Calculations on tetragonal strontium titanium chromium oxide Sr₂TiCrO₆ [P4/mmm] with DFT-PBEsol yield a net magnetic moment of 0.20 μB per atom. Calculations on CuZr [Pm-3m] (+1% biaxial strain in the (111) plane) with DFT-PBE (remark: doubtful: the average over energy may be far from the value at the Fermi level itself, and can even change the other way) yield a density of states within about 0.2 eV of the Fermi level of 1.388 states/eV per atom.